formula, space group, method, computed band gap [eV]
VFeCoBe, F-43m, hybrid DFT (HSE06), 1.21
Tl2MoCl6, I4/mmm, hybrid DFT (HSE06), 1.18
Tl3Sr2PaSe6, #12, hybrid DFT (HSE06), 2.17
Sc2RhGe3, Cm, DFT (r2SCAN), 0.00
C12H10Cl2HgN4, #2, hybrid DFT (HSE06), 4.25
Bi2Po2S, R-3m, hybrid DFT (HSE06), 0.32
BaLaAg5Al5, #47, DFT (r2SCAN), 0.00
Cr2S2BrCl, Pmm2, hybrid DFT (HSE06), 1.81
Y2Br2Cl, C2/m, hybrid DFT (HSE06), 1.21
Li7MoO6, P1, hybrid DFT (HSE06), 1.81
MnInCrS4, #74, DFT (r2SCAN), 1.44
Sc7InS5, Cmcm, hybrid DFT (HSE06), 0.00
Nb2V3Ir, #194, DFT (r2SCAN), 0.00
β-K2SO4-type Rb2CoCl4, -, hybrid DFT (HSE06), 4.54
ScRuRhAl, F-43m, DFT (r2SCAN), 0.00
AgPbScF6, #163, hybrid DFT (HSE06), 5.13